DFT results

a-As2Se3, one H2O molecule, at one cell's bottleneck, centred 2.18 Å from the nearest atom of the undisturbed glass, closest contact H to Se 2.22 Å, at the transition state
functional: r2SCAN+rVV10
remark: a learned potential made the glass; a lower path may be missing
harmonic wavenumber of the guest with the glass held still (highest mode): 3610 cm-1
harmonic wavenumber of the guest with the glass held still (2nd highest mode): 3400 cm-1
harmonic wavenumber of the guest with the glass held still (3rd highest mode): 1560 cm-1
harmonic wavenumber of the guest with the glass held still (4th highest mode): 640 cm-1
harmonic wavenumber of the guest with the glass held still (5th highest mode): 520 cm-1
harmonic wavenumber of the guest with the glass held still (6th highest mode): 350 cm-1